Calculated properties

## monoclinic LiSiF₅ (C2/c)
r²SCAN shifted to the HSE06 gap results
long-wavelength limit of the optical refractive index n∞: 1.32
optical permittivity ε_opt: 1.73
589 nm refractive index: 1.32
birefringence in the long-wavelength limit: 0.004
birefringence value (Δn) at λ = 589 nm: 0.004
Abbe number (νd): 150

## monoclinic LiGaSeS (Cc)
r²SCAN shifted to the HSE06 gap results
long-wavelength limit of the optical refractive index n∞: 2.24
optical permittivity ε_opt: 5.03
589 nm refractive index: 2.34
birefringence in the long-wavelength limit: 0.040
birefringence value (Δn) at λ = 589 nm: 0.051
Abbe number (νd): 17

## monoclinic AgRhS₂ (P2₁/m)
r²SCAN shifted to the HSE06 gap results
long-wavelength limit of the optical refractive index n∞: 3.24
optical permittivity ε_opt: 10.5
589 nm refractive index: 4.20
birefringence in the long-wavelength limit: 0.020
birefringence value (Δn) at λ = 589 nm: 0.356
direct absorption onset at α = 1 μm⁻¹: 1.96 eV

## tetragonal CrTiV₂O₁₀ (P-4m2)
r²SCAN+rVV10 shifted to the HSE06 gap results
long-wavelength limit of the optical refractive index n∞: 2.33
optical permittivity ε_opt: 5.44
589 nm refractive index: 2.49
birefringence in the long-wavelength limit: 0.180
birefringence value (Δn) at λ = 589 nm: 0.255
direct absorption onset at α = 1 μm⁻¹: 2.86 eV

## Li3Tb2TmSe6 (C2/m)
r²SCAN shifted to the HSE06 gap results
long-wavelength limit of the optical refractive index n∞: 2.47
optical permittivity ε_opt: 6.09
589 nm refractive index: 2.64
birefringence in the long-wavelength limit: 0.110
birefringence value (Δn) at λ = 589 nm: 0.151
direct absorption onset at α = 1 μm⁻¹: 3.51 eV

## triclinic C₃₈H₃₄N₆O₂ (P-1)
r²SCAN+rVV10 shifted to the HSE06 gap results
long-wavelength limit of the optical refractive index n∞: 2.10
optical permittivity ε_opt: 4.41
589 nm refractive index: 2.15
birefringence in the long-wavelength limit: 0.681
birefringence value (Δn) at λ = 589 nm: 1.192
direct absorption onset at α = 1 μm⁻¹: 0.90 eV

## monoclinic C₁₂H₁₀Mn₂N₄O₁₀ (P2₁/c)
r²SCAN+rVV10 shifted to the HSE06 gap results
long-wavelength limit of the optical refractive index n∞: 1.70
optical permittivity ε_opt: 2.89
589 nm refractive index: 1.73
birefringence in the long-wavelength limit: 0.254
birefringence value (Δn) at λ = 589 nm: 0.278
Abbe number (νd): 25

## tetragonal BaGdCuO₂(BO₃) (P4bm)
r²SCAN shifted to the HSE06 gap results
long-wavelength limit of the optical refractive index n∞: 2.03
optical permittivity ε_opt: 4.14
589 nm refractive index: 2.12
birefringence in the long-wavelength limit: 0.266
birefringence value (Δn) at λ = 589 nm: 0.357
Abbe number (νd): 14

## rhombohedral Li₂CdGeBr₆ (R3)
r²SCAN+rVV10 shifted to the HSE06 gap results
long-wavelength limit of the optical refractive index n∞: 2.13
optical permittivity ε_opt: 4.52
589 nm refractive index: 2.23
birefringence in the long-wavelength limit: 0.008
birefringence value (Δn) at λ = 589 nm: 0.009
Abbe number (νd): 15

## tetragonal Mg₂CdZnS₄ (I-42m)
r²SCAN shifted to the HSE06 gap results
long-wavelength limit of the optical refractive index n∞: 2.12
optical permittivity ε_opt: 4.51
589 nm refractive index: 2.20
birefringence in the long-wavelength limit: 0.014
birefringence value (Δn) at λ = 589 nm: 0.018
Abbe number (νd): 19

## monoclinic CuRhSe₂ (P2₁/m)
r²SCAN shifted to the HSE06 gap results
long-wavelength limit of the optical refractive index n∞: 3.75
optical permittivity ε_opt: 14.1
589 nm refractive index: 4.28
birefringence in the long-wavelength limit: 0.229
birefringence value (Δn) at λ = 589 nm: 0.476
direct absorption onset at α = 1 μm⁻¹: 1.38 eV

## RbAuSe2S (C2/c)
r²SCAN+rVV10 shifted to the HSE06 gap results
long-wavelength limit of the optical refractive index n∞: 2.55
optical permittivity ε_opt: 6.48
589 nm refractive index: 2.93
birefringence in the long-wavelength limit: 0.484
birefringence value (Δn) at λ = 589 nm: 0.733
direct absorption onset at α = 1 μm⁻¹: 2.31 eV

## triclinic BaAg₂PuCl₈ (P-1)
r²SCAN+rVV10 shifted to the HSE06 gap results
long-wavelength limit of the optical refractive index n∞: 2.00
optical permittivity ε_opt: 4.01
589 nm refractive index: 1.81
birefringence in the long-wavelength limit: 0.292
birefringence value (Δn) at λ = 589 nm: 0.394
direct absorption onset at α = 1 μm⁻¹: 1.29 eV

## trigonal BiInTeO₆ (P-31c)
r²SCAN shifted to the HSE06 gap+SOC results
long-wavelength limit of the optical refractive index n∞: 2.16
optical permittivity ε_opt: 4.68
589 nm refractive index: 2.26
birefringence in the long-wavelength limit: 0.025
birefringence value (Δn) at λ = 589 nm: 0.018
Abbe number (νd): 15

## triclinic C₄H₂₀MnN₂O₁₀S₂ (P-1)
r²SCAN+U+rVV10 shifted to the HSE06 gap results
long-wavelength limit of the optical refractive index n∞: 1.61
optical permittivity ε_opt: 2.58
589 nm refractive index: 1.62
birefringence in the long-wavelength limit: 0.052
birefringence value (Δn) at λ = 589 nm: 0.055
Abbe number (νd): 61

## RbK2CdCl5 (Immm)
r²SCAN+rVV10 shifted to the HSE06 gap results
long-wavelength limit of the optical refractive index n∞: 1.63
optical permittivity ε_opt: 2.64
589 nm refractive index: 1.65
birefringence in the long-wavelength limit: 0.016
birefringence value (Δn) at λ = 589 nm: 0.017
Abbe number (νd): 42